| formula | case | method | remark | C_Q (e²qQ/h) of ¹⁷O [MHz] |
|---|---|---|---|---|
| amorphous InGaZnO4 (cooled at 3 K/ps) | O atom (bonded to 3 Ga; 2.21 Å from the defect) at an O vacancy holding one H (charge -1; as H on metal; the missing O was bonded to 1 In, 1 Ga and 2 Zn; nearest metals Ga at 1.2 Å, Ga at 1.7 Å, Ga at 2.8 Å, Zn at 3.0 Å and In at 3.3 Å) | LAK on r2SCAN geometries | such values missed their lab check; a learned potential made the glass; it may ionize in a larger cell; metals trap two of the electrons, and in HSE06 such forms are almost never as stable as charge +1 | 5.40 |